Computed values

We ran DFT-PBEsol on TiMoN2 (space group P-3m1) and found that its mean density of states in a window of roughly ±0.2 eV centred on E$_F$ is 0.264 states/eV per atom.

We ran DFT-PBEsol on Co$_3$SeSn$_2$Te (space group #160) (-3% (10$\bar{1}$0) biaxial strain) and found that its c is 13.69 angstrom, its crystallographic density D$_x$ is 8.998 g/cm³, its mean nearest-neighbor separation is 2.379 angstrom, its shortest Te–neighbor distance in the first coordination shell is 2.387 angstrom, its d$_{max}$ from Te to its first coordination shell is 2.390 angstrom and its strain along the (10$\bar{1}$0) plane normal is 2.785 %.

When NbW$_2$MoS$_8$ (space group #25) (-2% (010) biaxial strain) is calculated with GFN1-xTB (tight binding), the average volume per atom is 16.4 Å3/atom.

We ran HSE06@PBE on ordered Hf$_{0.25}$Zr$_{0.75}$O$_2$ (space group #38) and found that its computed smallest direct gap is 6.228 eV.

When BaTiO$_2$S (space group #6) (-1.6% [010] uniaxial strain) is calculated with DFT-PBE, the d$_{max}$ from O to its first coordination shell is 1.943 angstrom and the strain averaged over the two transverse directions is 0.741 %.

When LaYSc2O6 (space group P-3m1) is calculated with DFT-PBEsol, the formation enthalpy is -3.59 eV per atom.

We ran DFT-PBEsol on PtNiGeSi (space group #99) and found that its lattice parameter a is 3.360 angstrom, its c is 4.856 angstrom, its crystallographic density D$_x$ is 10.73 g/cm³ and its mean nearest-neighbor separation is 2.352 angstrom.

We ran PBEsol+D3(BJ) on ordered SnS$_{1.5}$Se$_{0.5}$ (space group #156) (-0.5% (0001) biaxial strain) and found that its E$_{strain}$ is 0.629 meV atom⁻¹ and its ⟨σ$_∥$⟩ (tension positive) is -0.777 GPa.